Simulation summary

[HSE06] interstitial O near the Al₂O₃/As-terminated In₀.₅Ga₀.₅As(001) interface, 8.6 Å into the In0.5Ga0.5As from interface 1, the upper As-terminated (001) face of In0.5Ga0.5As against Al2O3, bonded to 1 As + 1 Ga at charge 0, bonded to 2 Ga + 2 In at charge -2 (remark: one site in one model; one charge is only metastable; its depth differs with its charge; this method missed its lab check): trap energy E_T − E_V for the 0/-2 transition, with respect to the In₀.₅Ga₀.₅As valence band = 1.10 eV, distance below the In₀.₅Ga₀.₅As CBM of the Fermi level at which charge states 0 and -2 have equal formation energy = -0.58 eV, thermodynamic charge-state transition energy (0/-2) measured from the valence band top of amorphous Al₂O₃ = 5.15 eV, trap level (0/-2) below E_C of a-Al₂O₃ = 0.28 eV
[HISS] near-interface interstitial H atom in the pseudomorphic In₀.₅Ga₀.₅As-on-InP(001) stack, 7.0 Å into the InP layer from interface 1, coordination 1 P (q = +1) and 1 In (q = -1) (remark: one site in one model; a metastable level in HSE06; its depth differs with its charge; the same calculation in HSE06 missed its lab check): trap energy E_T − E_V for the 0/-1 transition, with respect to the In₀.₅Ga₀.₅As valence band = 0.69 eV